Simulation summary

Crystal	Space group	Case	Method	Remark	Result
BaNbS3	Pm-3m	+0.5% biaxial strain in the (001) plane	r2SCAN+SOC	-	density of states within about 0.2 eV of the Fermi level 0.283 states/eV per atom; energy relative to the unstrained cell 0.581 meV/atom; mean in-plane stress, positive in tension 0.841 GPa
tetragonal AuCaGa6	No. 123	under 10 GPa	vdW-DF3-opt2	-	density of states within about 0.2 eV of the Fermi level 0.224 states/eV per atom
V2NbIr3	P4/mmm	-	r²SCAN	-	density of states within about 0.2 eV of the Fermi level 0.989 states/eV per atom; shear modulus (Hill average) 121.1 GPa; Young's modulus (Hill average) 318.6 GPa; elastic constant C11 485.8 GPa; elastic constant C12 159.5 GPa; elastic constant C13 213.3 GPa
monoclinic CNSn4Zr4	No. 12	-	HSE06	-	density of states within about 0.2 eV of the Fermi level 0.621 states/eV per atom
orthorhombic FeMn3Nb4	No. 47	under biaxial strain of -0.8% in the (010) plane	PBEsol	-	density of states within about 0.2 eV of the Fermi level 0.636 states/eV per atom; spin polarisation near the Fermi level 42.82 %; largest spin moment on one atom 0.812 μB; energy relative to the unstrained cell 2.012 meV/atom; mean in-plane stress, positive in tension -2.757 GPa
orthorhombic CdIn5Pd2	No. 38	under 3 GPa	MGGAC	-	density of states within about 0.2 eV of the Fermi level 0.283 states/eV per atom
tetragonal As2Cu2Hf2PbSi	No. 115	-	HISS	-	density of states within about 0.2 eV of the Fermi level 0.079 states/eV per atom
Hf3CoBi	P21/m	-	SG4	-	density of states within about 0.2 eV of the Fermi level 0.769 states/eV per atom
tetragonal CuPdTa4	No. 123	-	PBEsol	doubtful	density of states within about 0.2 eV of the Fermi level 0.988 states/eV per atom
hexagonal NbS	No. 187	-	r2SCAN+D3(BJ)	-	density of states within about 0.2 eV of the Fermi level 0.586 states/eV per atom; mean Fermi velocity 5.884 10⁵ m/s
monoclinic Ag2CoCu3Sn2	No. 6	-	LDA	-	density of states within about 0.2 eV of the Fermi level 0.529 states/eV per atom
NbCo2Fe	P4/mmm	-	r²SCAN	not the ground state; doubtful: it relaxed to a cell whose proportions differ from the given one's by over 8%	density of states within about 0.2 eV of the Fermi level 0.513 states/eV per atom; mean Fermi velocity 3.794 10⁵ m/s; spin polarisation near the Fermi level -1.85 %; shear modulus (Hill average) 87.59 GPa; Young's modulus (Hill average) 227.3 GPa; elastic constant C11 258.0 GPa
monoclinic FePt5	No. 12	ε_biax = +2% in the (100) plane, all other strains zero	PBEsol	-	density of states within about 0.2 eV of the Fermi level 1.098 states/eV per atom; spin polarisation near the Fermi level -10.42 %; largest spin moment on one atom 3.194 μB; mean in-plane stress, positive in tension 10.31 GPa
Nb8In	I4/mmm	-	HSE06	-	density of states within about 0.2 eV of the Fermi level 0.834 states/eV per atom
cubic CoCuMoRh	No. 216	-	r2SCAN-L	not the ground state	density of states within about 0.2 eV of the Fermi level 0.724 states/eV per atom; mean Fermi velocity 2.145 10⁵ m/s; spin polarisation near the Fermi level 70.92 %; largest spin moment on one atom 1.162 μB
Ru2NiGeSi2	P4/mmm	-	HSE06	-	density of states within about 0.2 eV of the Fermi level 0.265 states/eV per atom
Ti3Se2Te4	P-3m1	-	HSEsol+SOC	-	density of states within about 0.2 eV of the Fermi level 0.320 states/eV per atom
orthorhombic AgLiSc2	No. 63	cell parameters taken from Sc2AgZn	LAK	-	density of states within about 0.2 eV of the Fermi level 0.852 states/eV per atom
tetragonal GeRu8	No. 139	-	MS1	-	density of states within about 0.2 eV of the Fermi level 0.813 states/eV per atom
orthorhombic Al2EuPt	No. 63	-	r²SCAN	-	density of states within about 0.2 eV of the Fermi level 1.144 states/eV per atom; spin polarisation near the Fermi level 63.67 %; shear modulus (Hill average) 41.38 GPa; Young's modulus (Hill average) 103.0 GPa; largest spin moment on one atom 6.832 μB; Poisson's ratio (Hill average) 0.244
rhombohedral B3Ta	No. 166	-	LDA	-	density of states within about 0.2 eV of the Fermi level 0.083 states/eV per atom
Cl3Ti	-	2D sheet	LDA	-	density of states within about 0.2 eV of the Fermi level 0.888 states/eV per atom; spin polarisation near the Fermi level 99.89 %; largest spin moment on one atom 0.775 μB
Mg4Au3Sn	R-3m	on the lattice of Mg4Au3Ga	r2SCAN+D3(BJ)	-	density of states within about 0.2 eV of the Fermi level 0.264 states/eV per atom
Co3Al4	I4/mmm	-0.75% biaxial strain in the (001) plane	PBEsol	-	density of states within about 0.2 eV of the Fermi level 0.662 states/eV per atom; spin polarisation near the Fermi level -34.20 %; largest spin moment on one atom 0.945 μB; magnetocrystalline anisotropy (positive for an easy axis) -0.061 meV/atom; magnetocrystalline anisotropy per volume (positive for an easy axis) -0.792 MJ/m³; orbital moment of the most magnetic element 0.037 μB